Computed values

According to PET-OMat-S (machine-learned potential), Co2RhRu in Cmmm, orthorhombic (biaxial ε_∥ = +1.6%, (001) plane) has an elastic strain energy of 7.499 meV atom⁻¹ and an average in-plane stress (tensile positive) of 5.872 GPa.
According to PET-OMat-S (machine-learned potential), Ni3FeB2 in Fmm2, orthorhombic (biaxial ε_∥ = -0.75%, (100) plane) has an elastic strain energy of 1.225 meV atom⁻¹ and an average in-plane stress (tensile positive) of -3.042 GPa.
According to SevenNet-l3i5 (machine-learned potential), a sheet of VMoO5 (-2% uniaxial strain in its plane, at right angles to a shortest lattice vector) (remark: doubtful) has an elastic strain energy of -0.331 meV atom⁻¹ and a σ_2D (uniaxial, tensile positive) of 0.067 N/m.
According to rigid-ion Morse (force field), TiSi2O6 in C222, orthorhombic ((100) in-plane biaxial strain of +2.4%, no out-of-plane cell relaxation) has an elastic strain energy of 14.27 meV atom⁻¹ and an average in-plane stress (tensile positive) of 5.903 GPa.
According to DFT (PBEsol), Sc5AlN6 in C2/m (-1.5% biaxial strain in the (001) plane, other dimensions held) has an elastic strain energy of 8.835 meV atom⁻¹ and an average in-plane stress (tensile positive) of -8.808 GPa.
According to PET-OMat-S (machine-learned potential), a sheet of SnO (+1.5% uniaxial strain along a shortest lattice vector) has an elastic strain energy of -0.026 meV atom⁻¹ and a σ_2D (uniaxial, tensile positive) of 0.013 N/m.
According to DFT (PBEsol), HfZr3O8 in Amm2 (+1.5% biaxial strain in the (010) plane) has an elastic strain energy of 4.034 meV atom⁻¹ and an average in-plane stress (tensile positive) of 4.112 GPa.
According to PET-OMat-S (machine-learned potential), Mn3Pt in P63/mmc (+3% uniaxial strain along [1-100]) has an elastic strain energy of 6.296 meV atom⁻¹ and a stress along the uniaxial loading direction (positive for tension) of 6.110 GPa.